amorphous SiO2 on amorphous InGaZnO4, O vacancy with added H (charge +3; 6.3 Å into the amorphous InGaZnO4 from the interface; nearest its centre are H at 0.0 Å, O at 1.0 Å and O at 1.6 Å) in a stack; PBEsol on HSE06 geometries (remark: atoms' shifts narrowly missed their lab check; one small model of the interface; includes a wider rearrangement of the stack; atoms move off their sites; the passivant doesn't stay bonded at the defect); initial-state O 1s XPS shift produced by the defect at a single atomic site 2.8 Å from its center 0.86 eV; initial-state In 3d XPS shift produced by the defect at a single atomic site 2.8 Å from its center 0.55 eV; initial-state In 3d XPS shift produced by the defect at a single atomic site 2.9 Å from its center 0.75 eV; initial-state Zn 2p XPS shift produced by the defect at a single atomic site 3.0 Å from its center 1.54 eV; defect-induced O 1s XPS binding energy shift in the initial-state approximation for the one atom of the lower-valued of 2 types located 3.1 Å from the center of the defect 0.42 eV; defect-induced initial-state O 1s binding-energy shift for one atom 3.1 Å from the defect center (higher-valued of 2 site types at that distance) 0.72 eV
a-InGaZnO4 cooled at a rate of 3 × 10¹² K/s, O atom (bonded to 3 In and 1 Ga; 3.98 Å from the defect) at an O vacancy (charge +2; the missing O was bonded to 3 In; nearest metals In at 1.9 Å, In at 2.3 Å, In at 2.3 Å, Ga at 3.0 Å and Ga at 3.5 Å); HSE06 on r2SCAN geometries (remark: such values missed their lab check; a learned potential made the glass; the sign means little, as η is near 1); NQCC C_Q for ¹⁷O 1.93 MHz
a 5-atom Ni cluster on α-cristobalite SiO2(101) with 4.9 F per nm², lowest heaped or upright form; r2SCAN+rVV10; minimum Ni–Ni distance within the cluster 2.23 Å; shortest distance to a surface O atom 1.92 Å; Σq_Bader over the cluster atoms 0.68 e; total Hirshfeld spin moment of the cluster 4.1 μ_B; E_adh (vs. isolated cluster at its as-adsorbed geometry, positive if bound) 1.84 eV
the reaction SiCl3* → SiCl2* + Cl* on Mo/Si-terminated tetragonal MoSi2(110); optB88-vdW//rev-vdW-DF2 (remark: the same calculation in rev-vdW-DF2 missed its lab check); activation energy (E_a) relative to the adsorbed reactant state 0.01 eV
clean Ru(0001) surface, HfI4 adsorbed on a full inhibitor layer of butanethiol (bound by BuSH → C4H9S* + ½ H2; 5.7 per nm²), less one molecule per cell,, surface cell area 1.57 nm²; r2SCAN+rVV10 (remark: it binds more strongly between the inhibitors); closest approach of the molecule's I to any inhibitor H atom 2.98 Å; vertical distance of the precursor's Hf above the undisturbed layer's highest heavy atom 1.0 Å; net Bader charge of the adsorbed molecule -0.03 e
reaction Ir(EtCp)(cod)* → Ir(cyclo[C(CHCH3)CHCHCHCH])(cod)* + H* on Ir(111) precovered with 5.6 NH per nm², 1.61 nm² cell, cod: 1,5-cyclooctadiene; harmonic transition-state theory on optB88-vdW//rev-vdW-DF2 (remark: the same calculation in rev-vdW-DF2 missed its lab check on clean surfaces' barriers; the layer has a lower arrangement that the search missed; the layer rearranges into a lower form than its reference; the search may have missed a lower arrangement of the layer; may be too fast, as any rise to the separated fragments isn't counted); log10 of the forward rate constant in s⁻¹ at 200 °C -1.4; log10 of the forward rate constant in s⁻¹ at 300 °C 1.2; log10 of the forward rate constant in s⁻¹ at 400 °C 3.0; log10 of the reactive sticking probability at 300 °C, assuming no blocking by the layer -5.8
clean W(100) surface, one impact of a neutral 8 eV He atom, incident along the normal, on a line that passes 0.19 Å from W 1.5 Å below the top and 0.21 Å from W 4.7 Å below the top, slab at 0 K, depths below the host's highest atom, negative above it; r2SCAN molecular dynamics (remark: one trajectory, not a mean); increase in potential energy at t = 0.7 fs 0.11 eV; increase in potential energy at t = 4 fs 0.36 eV; increase in potential energy at t = 7.4 fs 0.97 eV; increase in potential energy at t = 11.1 fs 2.21 eV; increase in potential energy at t = 15.3 fs 3.96 eV; increase in potential energy at t = 20.1 fs 7.34 eV
hydroxylated m-ZrO2(-111), bridging OH coverage 4.5 nm⁻², tetrakis(dimethylamido)hafnium adsorbed on a full inhibitor layer of butanethiol (bound by BuSH + OH* → C4H9S* + H2O; 3.0 per nm²), surface cell area 1.33 nm²; ωB97M-V//r2SCAN+rVV10 (remark: not checked against measurements); molecular E_ads, negative for exothermic adsorption -1.17 eV
the reaction Rh(acac)(cod)(g) + 3/2 CH3CH(CH3)OH(g) → Rh(s) + 3/2 CH3C(CH3)O(g) + CH2CO(g) + 5 C2H4(g) + CO(g), acac: acetylacetonate, cod: 1,5-cyclooctadiene; ωB97M-V with measured sublimation enthalpies (remark: this method missed its lab check); enthalpy change of the reaction at 298 K 4.48 eV
bare monoclinic HfO2(001) substrate, ordered monolayer of the thiol C8H18S (R-SH → RS* + H*, R = octyl, H* on a surface anion); rev-vdW-DF2 (remark: this kind of calculation missed its lab check; at one density or more, includes a rearrangement of the surface); surface density that minimises the energy per molecule, of the two values 2.53 and 3.79 2.53 molecules/nm²
wurtzite AlN (P6_3mc), complex formed by a hydrogen interstitial and a vacancy on the nitrogen sublattice (H_i–V_N), charge +1, spin 1/2, about C1 symmetry, nucleus: Al with 3 N at 1.85 to 1.89 Å, 3.17 Å from the atom with the most spin; HSE06 (remark: this charge is never the stable one); aluminum-27 nuclear quadrupole coupling eQV_zz/h 15.6 MHz; η_EFG 0.26; N↑ − N↓ in the atom's Voronoi cell 0.220 electrons; s-projected spin magnetization within the atom's PAW sphere 0.024 electrons; atomic p spin population ρ_p (PAW sphere) 0.049 electrons; d-orbital spin population in the atom's PAW sphere 0.010 electrons
aqueous cleavage of the Ge-H bond of GeH(GeH3)2-H (a cluster model of germanium) by HF with acetic acid, explicit solvation by 3 extra waters, 1 molar etchant in preassociated form, direct channel, not via an adduct; PBE0-D3(BJ)/SMD//B3LYP-D4 (remark: this method missed its lab check); G(reactant complex) − G(separated reactants) at 25 °C 20.0 kJ mol⁻¹; free energy change at 25 °C from the separate reactants to the transition state for Ge-F bond making, Ge-H bond breaking and 5 H transfers 130.2 kJ mol⁻¹; free energy of the product complex with respect to the isolated reactants at 25 °C 31.0 kJ mol⁻¹